DFT results

[PBEsol] L10 CoNi [P4/mmm], (110) facet, 5.1 Å slab: magnetic moment per atom = 1.3 μB per atom
[PBE] molybdenum monophosphide [P-6m2], (11-20) facet, 8.1 Å slab: work function φ = 4.5 eV
[r²SCAN] Ge5 Si1 W3 [Fmm2], (010) facet, 21.2 Å slab: work function φ = 4.4 eV
[PBE] BaGa2As2 (barium gallium arsenide) [P2_1/c]: computed band-gap energy = 1.1 eV
[PBEsol] AlVC2 (aluminum vanadium carbide) [P6_3mc], (10-10) facet, 8.5 Å slab: surface formation energy = 1.8 J/m²
[PBE+D3(BJ)] MnReS4 (manganese rhenium sulfide) [P-1], isolated sheet, thickness of 2 layers (remark: doubtful): ionization energy = 5.7 eV
[PBEsol] YSc2N3 (yttrium scandium nitride) [I4/mmm], (110) facet, 9.3 Å slab: DOS within ~0.2 eV of EF = 0.016 states/eV per atom
[PBE+D3(BJ)] As1 Ge2 P1, Si_As center (site 3 of 3) in a sheet, 16.7% Si-doped: total magnetic moment per cell = 1 μ_B, maximum atom-resolved spin moment = 0.518 μ_B
[PBE+D3(BJ)] P1 S3 Ti1 [R-3] (remark: doubtful): near-EF spin polarization = 30.16 %, maximum atom-resolved spin moment = 0.300 μ_B
[LDA] NaCl-type stannous selenide, neutral V_Se center, 32-atom supercell: computed E_LUMO − E_HOMO = 0.000 eV
[PBE+D3] CdZnTe2 (cadmium zinc telluride) [P-4m2], In_Zn center, doped with 12.5% indium and biaxially strained by -2% in the (001) plane: total magnetic moment per cell = 0.902 μ_B, maximum atom-resolved spin moment = 0.129 μ_B
[r²SCAN] Ge1 Mo1 Si5 W2 [Cm], neutral V_Si center (next to 1 Mo, 5 Si and 4 W), 27-atom supercell: average outward displacement of the defect's nearest neighbors = 0.000 Å, maximum atomic displacement in the host lattice = 0.125 Å
[PW91] Ge1 O4 Si1 [Cmmm], (100) facet, 9.2 Å slab: electron affinity χ = 5.5 eV
[MACE-MPA-0 (machine-learned potential)] Sr2HfTiO6 [I4/m]: volume per atom = 13 A^3/atom
[MACE-MPA-0 (machine-learned potential)] CsRb2TaO8 (cesium rubidium tantalum oxide) [I-42m]: second-order elastic constant C44 = 14.09 GPa, frequency of the highest optical mode at Γ in the computed cell = 828.8 cm-1, mixing enthalpy with respect to I-42m Rb3TaO8 and I-42m Cs3TaO8 = 1.857 meV/atom, ν_VRH = 0.309, longitudinal sound speed in the polycrystalline material = 3.672 km/s, shear sound speed (polycrystalline) = 1.930 km/s
[PET-OMat-S+D3(BJ) (machine-learned potential)] Bi1 Mn1 Sb1 Te4 [R3m]: lowest zone-centre optic mode frequency (negative when imaginary) = 33.24 cm-1